DFT results

formula, space group, case, lab value, functional, result
In2SbAs, P3m1, (01-13) face, -, r²SCAN+rVV10, surface energy 0.61 J/m2
GaTiO3, Pnnm, -, -, "PET-MAD, harmonic, on a structure that the potential relaxed and DFT didn't", "lowest optical phonon at Γ (negative if imaginary) by a learned potential -61 cm⁻¹; highest phonon at Γ without the LO shift by a learned potential 770 cm⁻¹; lowest phonon among the waves that double the cell (negative if imaginary) by a learned potential -60 cm⁻¹; most imaginary phonon (negative, or 0 if there is none) by a learned potential -61 cm⁻¹; top of the phonon spectrum by a learned potential 802 cm⁻¹"
Fe3Co4, I4/mmm, -, -, r²SCAN, net moment 2.28 μB/atom
BaSrHf2N4, P21/m, -, -, r²SCAN, net moment 0.00 μB/atom
YSiBO5, P-1, -, -, r²SCAN, calculated least direct gap 6.34 eV
SrTeSe2, Aea2, -, -, HSE06, calculated band gap 0.91 eV
full-Heusler Rh2MnGe, -, -, saturation moment per atom = 1.07 μB (L2_1), r²SCAN+rVV10, largest atomic moment 3.86 μB; magnetisation 1.07 T; size of the spin polarisation at Fermi level 85 %; lead of parallel spins over the best other order 155 meV per magnetic atom
Zr11P4S24, C2/m, -, -, HSE06, calculated least direct gap 0.40 eV
Y3RuSb6, Pbcm, -, -, r²SCAN+rVV10, volume 25.8 Å³/atom
Sc2Te3, R-3c, (0001) surface, -, r²SCAN, ionization energy 5.83 eV
Y2ZnAs2Se, R-3m, -, -, r²SCAN+rVV10, density 5.37 g/cm³; energy above competing phases 97 meV/atom; cohesive energy 4.60 eV/atom
MnSi2Bi, P1, -, -, r²SCAN+rVV10, density 7.37 g/cm³; energy above competing phases 85 meV/atom; cohesive energy 4.03 eV/atom; states at Fermi level 0.09 per eV per atom
alpha-germanium monotelluride, -, -, density = 6.14 g/cm³, vdW-DF-cx, density 6.25 g/cm³; energy above competing phases -42 meV/atom
TaMoC, C2/m, (201) face, -, r²SCAN, work function 4.11 eV
Mg2Al2C2S, R-3m, (01-15) face, -, r²SCAN+rVV10, ionization energy 4.38 eV
Zn3FeO4, Pm, -, -, r²SCAN+U, largest atomic moment 3.31 μB; magnetisation 0.00 T; lead of parallel spins over the best other order -46 meV per magnetic atom